Computed values

crystal	system	theory	remark	coverage-induced shift of the transition-state energy from its clean-surface value, both relative to the gas phase [eV]
bond cleavage in BH₃* to yield BH₂* and H* on Rh(111) with an acetylacetonate adlayer of 1.3 ligands nm⁻²	1.57 nm² cell, acac: acetylacetonate	optB88-vdW//rev-vdW-DF2	the same calculation in rev-vdW-DF2 missed its lab check on clean surfaces' barriers; the clean surface's cell may differ in width	-0.01
reaction Cu(dmap)2* → Cu(CH3N(CH3)CH2CH(CH2)O)(dmap)* + H* on Al-terminated θ-CuAl2(001) precovered with 5.5 CH3 per nm²	1.83 nm² cell, dmap: 1-dimethylamino-2-propoxide	r2SCAN+rVV10//rev-vdW-DF2	the same calculation in rev-vdW-DF2 missed its lab check on clean surfaces' barriers; the surface itself rearranges; the layer rearranges into a higher form than its reference, and a lower one may exist; it binds differently on the clean surface	0.98
the reaction H2* → 2 H* on Ir(111) precovered with 5.8 CO per nm²	1.03 nm² cell	r2SCAN+rVV10//rev-vdW-DF2	the same calculation in rev-vdW-DF2 missed its lab check on clean surfaces' barriers; the saddle is mainly another motion than the bond's breaking; the clean surface's value is doubtful	0.02
reaction Ni(tmeda)Cl2* → Ni(CH3N(CH2)CH2CH2N(CH3)CH3)Cl2* + H* on Ni/Si-terminated NiSi(111) precovered with 2.6 Si per nm²	1.54 nm² cell, tmeda: tetramethylethylenediamine	r2SCAN+rVV10//rev-vdW-DF2	the same calculation in rev-vdW-DF2 missed its lab check on clean surfaces' barriers; may be bound too weakly, as this method favours another spin; it binds differently on the clean surface	1.14
reaction N2H4* → 2 NH2* on Mo(110) precovered with 1.7 PhEt per nm²	1.75 nm² cell, PhEt: ethylbenzene	optB88-vdW//rev-vdW-DF2	the same calculation in rev-vdW-DF2 missed its lab check on clean surfaces' barriers; the search may have missed a lower arrangement of the layer; the clean surface's cell may differ in width	0.44
the reaction AlH3(N(CH3)3)* → AlH3* + N(CH3)3* on Al/Ni-terminated NiAl(110) precovered with 2.4 acac per nm²	1.64 nm² cell, acac: acetylacetonate	RPBE//rev-vdW-DF2	the clean surface's cell may differ in width; the clean surface's value is doubtful	0.63
reaction Ru(EtCp)(dmpd)* + O* → Ru(CH3C(CH)CHC(CH2)CH3)(EtCp)* + OH* on Ru(0001) precovered with 5.0 O per nm²	1.59 nm² cell, dmpd: 2,4-dimethylpentadienyl	RPBE//rev-vdW-DF2	the clean surface's cell may differ in width	0.62
the reaction N2* → 2 N* on Co/Si-terminated CoSi(100) precovered with 15.4 Si per nm²	1.17 nm² cell	RPBE//rev-vdW-DF2	the surface itself rearranges; it binds differently on the clean surface	-0.80